{"compound": "amorphous SiO2 with 4.1 OH per 100 Å² of surface", "system": "reaction C4H10O3P* + H2 → BuPO3H2 + H* at a full inhibitor layer of butylphosphonic acid (bound by BuPO3H2 + OH* → PC4H10O3* + H2O; 3.4 per nm²), cell footprint 1.45 nm², gas pressure set to 10 Pa", "method": "transition-state theory on ωB97M-V//r²SCAN+rVV10", "remark": "r2SCAN+rVV10 missed its lab check on layers' densities and losses; one patch of a glass that a learned potential made; the slab has a lower form", "Arrhenius activation energy of the reaction from the adsorbed state (250 °C) [eV]": 1.62, "log10 of the rate constant of the reaction from the adsorbed state in s⁻¹ (250 °C)": -6.5, "log10 of the reverse rate constant in s⁻¹ (250 °C)": 3.5, "Arrhenius activation energy of desorption of the gaseous product (250 °C) [eV]": 1.29, "log10 of the rate constant of desorption of the gaseous product in s⁻¹ (250 °C)": 6.9, "log10 of the reaction probability per collision (250 °C)": -19.2}
{"compound": "bare ruthenium(0001)", "system": "reaction Ru(EtCp)2 → C14H17Ru* + H* (by C-H scission; Ru(EtCp)2 = bis(ethylcyclopentadienyl)ruthenium) at a full inhibitor layer of butanal (bound by butanal → C4H7O* + ½ H2; 3.8 per nm²), less one molecule per cell,, cell footprint 1.57 nm², gas pressure set to 10 Pa", "method": "transition-state theory on optB88-vdW//r²SCAN+rVV10", "remark": "not checked against measurements; the inhibitors move aside, over an unknown barrier; with estimated vibrations", "Arrhenius activation energy of the reaction from the adsorbed state (250 °C) [eV]": 0.42, "log10 of the rate constant of the reaction from the adsorbed state in s⁻¹ (250 °C)": 8.8, "log10 of the reverse rate constant in s⁻¹ (250 °C)": 7.1, "log10 of the reaction probability per collision (250 °C)": 0.0}